r²SCAN with HSE06 band edges run on MgO6Sr2Te (space group C2/m, No. 12), Dy_Sr, at the allowed chemical potentials that minimize its formation energy (remark: further charges may be stable) finished: formation energy at the VBM for charge state +1 = -1.85 eV, formation energy at the VBM for charge state -1 = 6.68 eV
r²SCAN+rVV10 with HSE06 band edges run on Ga2InTe3 (space group C2/m, No. 12), v_Te, 4i site at (0.47, 0, 0.68), under the growth conditions most favorable for the defect finished: formation energy at the VBM for charge state +2 = 1.34 eV, formation energy at the VBM for charge state 0 = 1.28 eV, formation energy at the VBM for charge state -1 = 2.34 eV, formation energy at the VBM for charge state -2 = 3.57 eV
r²SCAN+U+rVV10 run on Cl8HgMn3 (space group R-3m, No. 166) finished: electron affinity (EA) of a single layer = 4.81 eV, monolayer total magnetic moment = 15 μB per formula unit, layer thickness d (between outermost atomic centres) = 2.85 Å, single-layer strain on separation from the parent crystal = -0.2 %, bulk interlayer spacing = 5.81 Å, d_min (interlayer, atom to atom) = 3.63 Å
DFT (r2SCAN) run on Sr2CaTeO6 (space group P21/c), (10-1) surface, ending in O over O, from the bulk band edges finished: valence band maximum below the vacuum level = 6.32 eV
r²SCAN+rVV10 run on anti-K2NiF4-type Br2K4O, (101) face, top layer a half-occupied layer of K, then Br finished: E_surf = 0.32 J/m^2
DFT (r2SCAN) run on O3TaZn (space group P-1, No. 2), (102) face, top layer O, then O and Zn finished: E_surf = 0.63 J/m^2
r²SCAN+rVV10 with HSE06 band edges run on Cu2HgSe2SnTe2 (space group C2, No. 5), Al_Sn, at the allowed chemical potentials that minimize its formation energy finished: midgap formation energy = 0.57 eV
DFT (r2SCAN) run on Ruddlesden-Popper Ba2O4Sn (space group I4/mmm, No. 139), (100) face, top layer Ba2O4Sn, then Ba2O4Sn finished: energy of occupied surface states above the valence band maximum = 0.44 eV, energy of the lowest unoccupied surface state below the CBM = 0.52 eV, mean tensile surface stress (τ11 + τ22)/2 = 1.5 N/m
DFT (r2SCAN) run on Ba2F2O2Zn (space group I4/mmm, No. 139), (001) face, top layer F, then Ba finished: E_surf = 0.33 J/m^2
r²SCAN+rVV10 with HSE06 band edges run on Ba3Cs2Cu2S10Sb2 (space group C2/m, No. 12), H_i, at the allowed chemical potentials that minimize its formation energy finished: midgap formation energy = 1.12 eV
r²SCAN+U run on As2O9Sr2V (space group Cc, No. 9), (010) face, top layer 2 O, then Sr and As finished: atom-projected moment m of the V atoms closest to the surface = 0.74 μB
r²SCAN+rVV10 with HSE06 band edges run on GeS (space group P21/m), Al on Ge's site (remark: The perfect crystal gains by a distortion that a defect or a carrier set off in another calculation, so it is probably unstable at 0 K, and these numbers are for the undistorted form) finished: unpaired electron count at charge +1 = 0.00, unpaired electron count at charge 0 = 1, unpaired electron count at charge -1 = 0.00